Ba2I2O [Ibam, orthorhombic] was studied in r²SCAN, where its shear modulus equals 10 GPa and its elastic modulus equals 26 GPa.

CuGeLu [P63mc, hexagonal] (non-spin-polarized) was studied in r2SCAN+rVV10, where its shear modulus equals 71.9 GPa and its elastic modulus equals 177 GPa.

La4Co5Ru [C2] was studied in r²SCAN, where its shear modulus equals 15 GPa and its elastic modulus equals 42 GPa.

Within r²SCAN, Ge6PtRh6Y4 [Im-3m, cubic] is found to have a shear modulus of 85 GPa and an elastic modulus of 213 GPa.

Nb3S4 [Pmma] was studied in r²SCAN, where its shear modulus equals 81 GPa and its elastic modulus equals 197 GPa.

Within r²SCAN, Mg2O7Os2 [I4122, tetragonal] is found to have a shear modulus of 89 GPa and an elastic modulus of 226 GPa.

La2MoO6 [P-3m1, trigonal] was studied in r²SCAN, where its shear modulus equals 57 GPa and its elastic modulus equals 153 GPa.

BOTi3 [Pnma, orthorhombic] was studied in r²SCAN, where its shear modulus equals 139 GPa and its elastic modulus equals 340 GPa.